C16H13N3O5 (space group P21) by r2SCAN+rVV10 → distance to the next valence band 0.00 eV